DFT results

Q: What does hybrid DFT (HSE06) give for the (100) surface plane of Ag$_{2}$GeO$_{3}$ (Cmc2$_{1}$) (top layer AgO, then GeO, from the bulk band edges)?
A: The ionization potential (IP) is 6.50 eV.

Task: estimate the hybrid DFT (HSE06) result for the (10$\bar{1}$0) surface plane of MnNiSe$_{2}$ (P$\bar{3}$m1) (top layer Se, then NiMn, from the bulk band edges).
Answer: ionization potential (IP) 5.87 eV

Q: What does hybrid DFT (HSE06) give for the (011) surface plane of Ag$_{3}$NaO$_{2}$ (Ibam) (top layer half a layer of Na, then O, from the bulk band edges)?
A: The ionization potential (IP) is 4.43 eV.

Q: What does hybrid DFT (HSE06) give for the (110) surface of CdSb2 (Pna21) (ending in Cd over CdSb2, from the bulk band edges)?
A: The ionization potential (IP) is 4.54 eV.

Q: What does hybrid DFT (HSE06) give for the (110) surface of Ag2InGaS4 (I-4) (ending in S over AgIn, from the bulk band edges)?
A: The ionization potential (IP) is 6.43 eV.

Task: estimate the DFT (r2SCAN) result for the (001) surface of MgScRhO4 (Imma) (ending in half a plane of Mg over Rh2O4, from the bulk band edges).
Answer: ionization potential (IP) 3.95 eV

Q: What does hybrid DFT (HSE06) give for the (11$\bar{2}$0) surface plane of In$_{4}$HgP$_{4}$S (R3m) (top layer In4HgP4S, then In4HgP4S, from the bulk band edges)?
A: The ionization potential (IP) is 5.69 eV.

Task: estimate the hybrid DFT (HSE06) result for the (010) surface plane of CrLa$_{6}$Ge$_{2}$S$_{14}$ (P1) (top layer S, then S and La, from the bulk band edges).
Answer: ionization potential (IP) 5.38 eV

Q: What does hybrid DFT (HSE06) give for the (101) surface of HgBeS2 (I-42d) (ending in half a plane of S over Hg, from the bulk band edges)?
A: The ionization potential (IP) is 6.97 eV.

Task: estimate the hybrid DFT (HSE06) result for the (100) surface of Rb2WS4 (Pnma) (ending in S over Rb, from the bulk band edges).
Answer: ionization potential (IP) 5.63 eV

Task: estimate the hybrid DFT (HSE06) result for the (10-10) surface of Al4SiC4 (P63mc) (ending in Al3C2 over Al2Si2C4, from the bulk band edges).
Answer: ionization potential (IP) 4.87 eV

Q: What does hybrid DFT (HSE06) give for the (230) surface plane of orthorhombic ZnCu$_{2}$SiS$_{4}$ (top layer half a layer of ZnCu2SiS4, then ZnCu2SiS4, from the bulk band edges)?
A: The ionization potential (IP) is 5.81 eV.

Task: estimate the hybrid DFT (HSE06) result for the (10$\bar{1}$1) surface plane of GaAlB$_{2}$O$_{6}$ (R$\bar{3}$) (top layer half a layer of Ga, then O, from the bulk band edges).
Answer: ionization potential (IP) 10.03 eV

Q: What does hybrid DFT (HSE06) give for the (11$\bar{2}$0) surface plane of AgLa$_{3}$SiS$_{7}$ (P6$_{3}$) (top layer La, then S, La and 2 S, from the bulk band edges)?
A: The ionization potential (IP) is 4.78 eV.

Q: What does DFT (r2SCAN) give for the (110) surface of Tm2O3 (Ia-3) (ending in TmO2 over O, 2 Tm, O, TmO2, Tm, 3 O, 2 Tm, 3 O, Tm, TmO2, O, 2 Tm, O, TmO2, Tm and 3 O, from the bulk band edges) (remark: 4f levels left out)?
A: The ionization potential (IP) is 5.48 eV.

Task: estimate the DFT (r2SCAN) result for the (010) surface plane of Cu$_{2}$SiSeS$_{2}$ (Imm2) (top layer Cu, then S, from the bulk band edges).
Answer: ionization potential (IP) 4.65 eV

Q: What does DFT (r2SCAN) give for the (110) surface of LaCu7O12 (Im-3) (ending in 2 O over O, from the bulk band edges)?
A: The ionization potential (IP) is 6.43 eV.

Q: What does hybrid DFT (HSE06) give for the (001) surface of C15H10AgN5O4 (P21) (ending in H (out of CH) over H, C, C (out of CH) and H, from the bulk band edges)?
A: The ionization potential (IP) is 5.40 eV.

Q: What does DFT (r2SCAN) give for the (111) surface plane of cubic Sr$_{2}$Si (Fm$\bar{3}$m) (top layer Sr, then Si, from the bulk band edges)?
A: The ionization potential (IP) is 2.41 eV.

Task: estimate the DFT (r2SCAN) result for the (001) surface plane of Mg$_{2}$CuO$_{3}$ (C2/m) (top layer Mg, then O, from the bulk band edges).
Answer: ionization potential (IP) 3.82 eV

Task: estimate the hybrid DFT (HSE06) result for the (001) surface of stannite Ag2CdGeSe4 (I-42m) (ending in half a plane of Ag over 2 Se, from the bulk band edges).
Answer: ionization potential (IP) 5.41 eV

Q: What does DFT (r2SCAN) give for the (001) surface plane of InPd$_{2}$Hf$_{2}$Sb (I$\bar{4}$2d) (top layer half a layer of Pd, then Hf$_{2}$InSb, from the bulk band edges)?
A: The ionization potential (IP) is 4.29 eV.

Q: What does hybrid DFT (HSE06) give for the (001) surface plane of TlCl$_{2}$ (I4$_{1}$/a) (top layer Cl, then Tl, from the bulk band edges)?
A: The ionization potential (IP) is 7.92 eV.

Task: estimate the hybrid DFT (HSE06) result for the (10$\bar{2}$) surface plane of NiNdB$_{5}$O$_{10}$ (P2$_{1}$/c) (top layer O, then Nd, from the bulk band edges) (remark: 4f levels left out).
Answer: ionization potential (IP) 6.78 eV